First-principles data

Formula & Symmetry & System & Functional & Result & observed \\
\hline
Sc4Ti2N & I4/mmm & - & WC & calculated band gap 0.00 eV & - \\
AuPd3 & Cmmm & at 3 GPa & r²SCAN & longest distance from Au to its first shell of neighbours 2.790 Å; change in volume -1.618 % & - \\
Rb2InBiCl6 & Fm-3m & - & WC & volume 34.8 Å³/atom & - \\
Ge$_{2}$N$_{2}$O & Cmc2$_{1}$, No. 36 & +1% [010] uniaxial strain & GGA-PBEsol & lowest optical phonon at the zone centre (negative if imaginary) 138.3 cm⁻¹; mean electronic relative permittivity 4.100; long-wavelength refractive index (mean over directions) 2.025 & Ge2N2O (phase not stated): refractive index 1.8 (film, GeO2 layer nitrided by long ammonia anneal) \\
ordered Zr$_{0.75}$Ti$_{0.25}$O$_{2}$ & P$\bar{4}$3m, No. 215 & 5 GPa & TM & calculated smallest direct gap 3.539 eV & - \\
Zn$_{4}$Ru$_{2}$Lu$_{3}$ & C2/m, No. 12 & - & r²SCAN & volume 17.9 Å³/atom & - \\
In$_{6}$Ag$_{3}$Ni$_{2}$Co & Pm, No. 6 & - & SevenNet-0 (machine-learned potential) & volume 18.4 Å³/atom & - \\
Co$_{9}$TiTa$_{2}$ & R3m, No. 160 & - & LDA & calculated band gap 0.00 eV & - \\